crystal  space group  system  theory  remark  result
N at an O vacancy near the interface of amorphous Al<sub>2</sub>O<sub>3</sub> with SnO(001)  -  2.7 Å into the SnO from interface 1  HSE06+D3(BJ)  one site in one model; shallow levels aren't counted  stable charge across the gap of SnO -1 e
Cu(P(CH3)3)Cp adsorbed on Cu(111)  -  -  rev-vdW-DF2  -  zero-point energy change on adsorption -0.05 eV; net Bader charge on the adsorbate 0.03 e; work function change on adsorption (one adsorbate per 1.41 nm²) -1.30 eV
gaseous Cu(allyl)  -  name: (allyl)copper  binary-encounter-Bethe (BEB) theory on G0W0 levels//ωB97X-D3(BJ)  not checked against measurements  total electron-impact ionization cross section at 50 eV 11.5 Å²; total electron-impact ionization cross section at 70 eV 12.3 Å²; total electron-impact ionization cross section at 100 eV 12.4 Å²; total electron-impact ionization cross section at 200 eV 10.5 Å²; total electron-impact ionization cross section at 500 eV 6.79 Å²; total electron-impact ionization cross section at 1000 eV 4.33 Å²
nonpolar orthorhombic Pbcn polymorph of Hf<sub>0.5</sub>Zr<sub>0.5</sub>O<sub>2</sub> at cation fractions of 6.25% Al and 6.25% Ta  -  clamped to the polar phase's (001) plane at 0% biaxial strain, in its own lowest orientation, one quasi-random Hf14Zr14Al2Ta2O64 cell  r²SCAN+rVV10  -  volume per cation site 36.42 Å³; mean in-plane stress (positive if tensile) 6.5 GPa
gallium arsenide  -  Pt<sub>Ga</sub>, charge -2, spin 1/2, about Cs symmetry, nucleus: As with 4 Ga at 2.45 to 2.47 Å, 6.1 Å from the atom with the most spin, mean of 2 alike  HSE  the isotropic part lacks core polarization; in a test radical the isotropic part was over 25% off the all-electron value  isotropic ⁷⁵As hyperfine coupling a 47.6 MHz; axial ⁷⁵As hyperfine coupling b (A∥ = a + 2b) 7.72 MHz
pristine TiN(100)  -  ordered monolayer of the carboxylic acid C19H38O2 (R-COOH → RCOO* + ½ H2, R = octadecyl)  BEEF-vdW on rev-vdW-DF2 geometries  this kind of calculation missed its lab check  packing density with the lowest energy per molecule (out of 3.2, 3.74 and 4.48) 4.48 molecules/nm²
pristine (110) facet of rutile-phase GeO<sub>2</sub>  -  etch step CH3F(g) → CH3 (on 1 O) + F (on 1 Ge) (CH3F breaking its C-F bond), 1.07 nm² cell  transition-state theory on HSE06-D3(BJ)//r²SCAN+rVV10  not checked against measurements; sensitive to the slab's thickness  log10 of the rate of crossing the barrier in s⁻¹ (from the gas at 1 Torr, per free site, 250 °C) -7.7; log10 of the rate of crossing the barrier in s⁻¹ (from the gas at 1 Torr, per free site, 600 °C) -3.5; log10 of the rate constant of crossing the barrier in s⁻¹ (from the adsorbed state, 25 °C) -15.2; log10 of the rate constant of crossing the barrier in s⁻¹ (from the adsorbed state, 250 °C) -3.3; log10 of the rate constant of crossing the barrier in s⁻¹ (from the adsorbed state, 600 °C) 3.2
In-Ga-Zn oxide (amorphous, 1:3:2 metal atomic ratio)  -  O atom (bonded to 3 Ga at 1.82 to 1.91 Å), defect-free, quenched sample 8  r²SCAN  such values missed their lab check; a learned potential made the glass  quadrupole coupling C_Q of ¹⁷O 5.53 MHz; field-gradient asymmetry η 0.12
In-Ga-Zn oxide (amorphous, 1:4:1 metal atomic ratio)  -  O atom (bonded to 2 Ga and 1 Zn at 1.84 to 1.96 Å), defect-free, quenched sample 7  HSE06 on r²SCAN geometries  such values missed their lab check; a learned potential made the glass; the sign means little, as η is near 1  quadrupole coupling C_Q of ¹⁷O 3.62 MHz
ZrF2 adsorbed on Si-terminated ZrSi2(021) (axes c < a < b)  -  -  rev-vdW-DF2  this method missed its lab check  formation energy (against Zr(s), HF(g) and H2(g)) -4.51 eV
oxygen vacancy in amorphous indium–gallium–zinc oxide (In:Ga:Zn atomic ratio 2:1:1)  -  171-atom sample no. 4  DD-PBE0  a learned potential made the glass; not checked against measurements; corrected for the glass's own relaxation  transition level below conduction band (+2/0, between each charge's most stable site) 0.01 eV
hexagonal La2O3  P-3m1  Zr on La's site next to interstitial O, charge 0, spin 1/2, about Cs symmetry, nucleus: La with 7 O at 2.33 to 2.91 Å, 5.29 Å from the atom with the most spin  PBEsol on HSE06 geometries  this charge is never the stable one  net spin on the atom (in its Voronoi cell) 0.000 electrons
amorphous HfO2 with 6.7 F per nm²  -  O atom (bonded to H and C, and to Hf of the surface; donating an H bond to F) of intact adsorbed EtOH, coverage 0.84 per nm²  r²SCAN ΔSCF on r²SCAN+rVV10 geometries  its lab check passed, but had no case like this; one small patch, and a learned potential made the glass; the surface is metastable, as it has a lower form; a bond of the surface opens  core-level O 1s binding energy (from the vacuum level of the adsorbate-free surface, calibrated to one measured line) 539.25 eV; core-level O 1s binding-energy shift (relative to the substrate's own line) 3.62 eV; initial-state part of the O 1s shift (relative to the substrate's own line) 1.98 eV; final-state (screening) part of the O 1s shift (relative to the substrate's own line) 1.64 eV
a-Hf<sub>0.5</sub>Zr<sub>0.5</sub>O<sub>2</sub> on a-SiO<sub>2</sub>  -  O atom (bonded to 1 H at 0.96 Å, 1 Si at 1.68 Å and 1 Hf at 2.24 Å; bonded to the added H; 1.6 Å into the amorphous SiO2 from the interface) at interstitial H (charge +1; 2.0 Å into the amorphous SiO2 from the interface) in a stack  HSE06 ΔSCF  atoms' shifts narrowly missed their lab check; one small model of the interface; includes this model's interface dipole; not converged with the cell's size  core-level O 1s binding-energy shift (relative to the mean line inside the amorphous Hf0.5Zr0.5O2 without the defect) 3.78 eV
clean C54-TiSi<sub>2</sub>(001)  -  N atom (in C9H24N3Ti; bonded to 2 C and Ti, and to Ti of the surface) of reacted Ti(NEtMe)4 (split into C9H24N3Ti (on Si and Ti) and C3H8N (on Ti)), coverage 0.64 per nm²  RPBE ΔSCF on r²SCAN+rVV10 geometries  its lab check passed, but had no case like this; the thin slab distorts; the surface is metastable, as it has a lower form; other products may be lower  core-level N 1s binding energy (from the Fermi level, calibrated to one measured line) 398.29 eV
N/F anion-site codoped P21/c monoclinic ZrO<sub>2</sub> at 1.56% and 1.56% of anion sites respectively  -  stress-free, Zr32O62NF cell  LDA  not checked against measurements  energy relative to the polar Pca21 phase -41.5 meV per formula unit
beta-Ga2O3  C2/m  Hf on Ga's site next to a vacancy of Ga, on the Ga site with 4 O neighbours at a mean 1.84 Å and the Ga site with 4 O neighbours at a mean 1.84 Å, net spin 1 μB at charge -1 and 0 μB at charge -2, in a metastable form at charge -2  HISS  it has rearranged away from the named sites; one charge is never the lowest (negative U); such values missed their lab check  vertical emission energy if radiative (electron capture at charge -1) 1.05 eV; vertical photoionization energy (electron release from charge -2) 3.91 eV
CH<sub>3</sub>CH(CH<sub>3</sub>)OH* → CH<sub>3</sub>C(CH<sub>3</sub>)OH* + H* on EtCp-precovered Mo(110) (2.3 EtCp/nm²)  -  1.75 nm² cell  r²SCAN+rVV10//rev-vdW-DF2  the same calculation in rev-vdW-DF2 missed its lab check on clean surfaces' barriers  activation barrier from the adsorbed reactant 1.35 eV; energy of the transition state relative to the gas-phase reactant 0.58 eV
alpha-alumina  -  Pt<sub>Al</sub>, charge +2, spin 1/2, about C1 symmetry, nucleus: O with 3 Al at 1.87 to 2.02 Å and 1 Pt at 1.96 Å, 1.96 Å from the atom with the most spin, mean of 2 alike  DD-PBE0 on HSE06 geometries  -  isotropic ¹⁷O hyperfine coupling a -3.93 MHz; axial ¹⁷O hyperfine coupling b (A∥ = a + 2b) -6.18 MHz; quadrupole coupling eQVzz/h of ¹⁷O -7.31 MHz; net spin on the atom (in its Voronoi cell) 0.029 electrons
the reaction SiH3N(CH3)2* → N(CH3)2* + SiH3* on Si-terminated PtSi(011) (axes b < a < c) precovered with 6.3 Cl per nm²  -  1.58 nm² cell  harmonic transition-state theory on RPBE//rev-vdW-DF2  the surface itself rearranges; may be too fast, as any rise to the separated fragments isn't counted  log10 of the reaction probability per collision from the gas (300 °C, if the layer doesn't block it) -30.0
gas-phase reaction Ti(CH<sub>3</sub>)Cl<sub>3</sub> + H<sub>2</sub>O<sub>2</sub> → Ti(OOH)Cl<sub>3</sub> + CH<sub>4</sub>  -  -  transition-state theory with Eckart tunneling on ωB97M-V//ωB97X-D3(BJ)  this method missed its lab check on rates  log10 of the reaction probability per collision (100 °C, high-pressure limit) -10.9; log10 of the reaction probability per collision (200 °C, high-pressure limit) -9.9; log10 of the reaction probability per collision (300 °C, high-pressure limit) -9.2; log10 of the reaction probability per collision (400 °C, high-pressure limit) -8.7
the reaction Cu(CH3C(O)CHC(CH2)O)* → Cu* + CH3C(O)CHC(CH2)O* on Al/Cu-terminated η2-CuAl(001) (axes b < c < a)  -  -  harmonic transition-state theory on optB88-vdW//rev-vdW-DF2  the same calculation in rev-vdW-DF2 missed its lab check on barriers  log10 of the forward rate constant in s⁻¹ (200 °C) 6.9; log10 of the forward rate constant in s⁻¹ (300 °C) 7.9; log10 of the forward rate constant in s⁻¹ (400 °C) 8.7; log10 of the backward rate constant in s⁻¹ (300 °C, per site at unit coverages) 6.2
WC  P-6m2  B migration by the interstitial mechanism, on the way B takes a site of C and pushes that atom out, in the fastest direction, within the (001) plane, under 1 bar each of B2H6 and H2, as if the solution stayed dilute and no compound formed  r²SCAN + harmonic transition-state theory  not checked against measurements; a lower path may have been missed; beyond the dilute limit, so only a formal value  log10 of the permeability in atoms/(m s) (400 °C) -12.0; log10 of the permeability in atoms/(m s) (800 °C) 2.9
the first transition state in the aqueous cleavage of the Si-O bond of Si(OH)3-OSi(NH2)3 (a cluster model of silicon oxynitride) by HF2⁻  -  3 further explicit waters, etchant at 1 mol/L, associative path; at this point: Si-F forms  ωB97M-V/SMD//B3LYP-D4  -  Si-O Wiberg bond order (bond to the leaving group) 0.69; intrinsic atomic orbital charge on the central Si 1.92 e; intrinsic atomic orbital charge on the leaving O -1.01 e; Si-F Wiberg bond order (forming bond) 0.20
diffusion of the pair of substitutional Mg and a vacancy on Si sites along the Σ11 (113)[1-10] symmetric tilt grain boundary in fluorite NiSi2  -  -  GGA-PBEsol  not checked against measurements  migration barrier (along [1-10]) 2.09 eV; migration barrier (along [33-2]) 2.75 eV; migration barrier in the easiest direction minus the bulk's 0.84 eV; migration barrier in the easiest direction minus the bulk's, plus the segregation energy -0.44 eV
α-quartz silica  -  (S<sub>O</sub>–V<sub>Si</sub>) defect complex, charge -1, spin 1/2, about C1 symmetry, nucleus: Si with 4 O at 1.58 to 1.65 Å, 3.23 Å from the atom with the most spin  HSE  this charge is never the stable one; the isotropic part lacks core polarization  principal ²⁹Si hyperfine value (smallest in size) 3.18 MHz; principal ²⁹Si hyperfine value (middle in size) 4.23 MHz; principal ²⁹Si hyperfine value (largest in size) -4.65 MHz
monoclinic zirconia  P2<sub>1</sub>/c  Mo<sub>Zr</sub>, charge 0, spin 1, about C1 symmetry, nucleus: Zr with 7 O at 2.06 to 2.26 Å, 3.45 Å from the atom with the most spin  DD-PBE0 on HSE06 geometries  hardly checked against measurements for such a metal; the isotropic part is numerically unsure by about 3 MHz; the isotropic part lacks core polarization  isotropic ⁹¹Zr hyperfine coupling a -4.66 MHz
In-Ga-O in the amorphous phase (In:Ga at. ratio 1:2)  -  In atom (bonded to 6 O at 2.07 to 2.53 Å), defect-free, quenched sample 8  r²SCAN  such values missed their lab check, which had only other elements; a learned potential made the glass; the sign means little, as η is near 1  quadrupole coupling C_Q of ¹¹⁵In 310 MHz; field-gradient asymmetry η 0.93
amorphous In-Zn oxide (In:Zn = 1:5)  -  Zn atom (bonded to 3 O; 3.90 Å from the defect) at interstitial H (charge +1; as a hydroxyl; nearest metals Zn at 2.2 Å, Zn at 2.4 Å, Zn at 2.4 Å, Zn at 2.7 Å and In at 2.7 Å)  r²SCAN  not checked against measurements; a learned potential made the glass; includes a lasting rearrangement of the glass; without the cell's charged background, about 0.2 eV higher per unit of positive charge; with the core hole its sign may differ  initial-state Zn 1s binding-energy shift (relative to its element's mean in the defect-free film) 0.67 eV; initial-state Zn 1s binding-energy shift (relative to the same atom without the defect) 0.22 eV
H/Si(001)-(2×1) (fully covered apart from the reacting sites)  -  band of the Ge-H stretch of GeH bonded to Ge and Si (one mode per cell) at the reacting site after the step GeH3* → GeH* + H2(g) (at the two atoms of one dimer (Ge-GeH3 and Ge-H)), 2.4 nm² cell  r²SCAN+rVV10  not checked against measurements; the product may have lower forms  infrared intensity (per cell, field normal to the surface) 14 km/mol
platinum  Fm-3m  surface step with line direction [011] on the (100) plane, unreconstructed, one layer high, from the vicinal (7 -1 1) surface with terraces 9.7 Å wide  GGA-PBEsol  -  lowering of the step energy by relaxation (per period) 198 meV; number of missing neighbours per period (within 3.32 Å, beyond the terraces') 1; step period 2.77 Å; step height 1.96 Å
ordered In<sub>0.25</sub>Al<sub>0.75</sub>P  P-43m  Ni<sub>i</sub>, an ordered alloy  r²SCAN with HSE06 band edges  a lower state may be missing  zero phonon line (electron capture at charge +1) 1.58 eV; relaxation energy (electron capture at charge +1) 0.15 eV; mean phonon energy (electron capture at charge +1) 37 meV; lower bound on the Huang Rhys factor (electron capture at charge +1) 4.1; classical barrier to nonradiative capture (electron capture at charge +1) 3.34 eV; emission width at 300 K (electron capture at charge +1) 0.23 eV